Computed values

Mn3Sn [Fm-3m] | r2SCAN | formation energy -0.02 eV per atom
Ni6ZnIn [P4/mmm] | r2SCAN | formation energy -0.07 eV per atom
Hf4NiPt3 [Pm] | r2SCAN | formation energy -1.01 eV per atom
RhCu4Zn5 [P4/mmm] | r2SCAN | formation energy -0.18 eV per atom
KRhUSe3 [Cmcm] | r2SCAN+rVV10 | formation energy -1.20 eV per atom
Cs4EuCl6 [R-3c] | r2SCAN+rVV10 | formation energy -2.47 eV per atom
SrLa2Ru [P-3m1] | r2SCAN | formation energy -0.17 eV per atom
Pd4Cu3Ag [P4/mmm] | r2SCAN | formation energy -0.07 eV per atom
HoMn4Al8 [I4/mmm] | r2SCAN | formation energy -0.37 eV per atom
TaI5Cl6 [P-1] | r2SCAN+rVV10 | formation energy -0.86 eV per atom
K2PuS3 [C2/m] | r2SCAN+rVV10 | formation energy -1.73 eV per atom
Y3MnB7 [Cmcm] | r2SCAN | formation energy -0.63 eV per atom
SrMnCl5 [C2/c] | r2SCAN+U+rVV10 | formation energy -1.89 eV per atom
Ti4NbRh5 [P4/mmm] | r2SCAN | formation energy -0.74 eV per atom
CsBaP3 [C2/m] | r2SCAN+rVV10 | formation energy -0.84 eV per atom
Ba5Zn4In [P4/mmm] | r2SCAN | formation energy -0.23 eV per atom
ScCu2Ga2 [Immm] | r2SCAN | formation energy -0.38 eV per atom
Ti4V2In5 [P2/m] | r2SCAN | formation energy -0.14 eV per atom
Ca2LaPaO6 [R3] | r2SCAN | formation energy -3.60 eV per atom
C12H10MnN4O10 [C2/c] | r2SCAN+rVV10 | formation energy -0.63 eV per atom
EuUO4 [R-3m] | r2SCAN | formation energy -3.56 eV per atom
Sc3Ni4Ge2Si2 [Immm] | r2SCAN | formation energy -0.78 eV per atom
Sr2PtAu3 [Pmm2] | r2SCAN | formation energy -0.77 eV per atom
NpCu5Al7 [Imm2] | r2SCAN | formation energy -0.33 eV per atom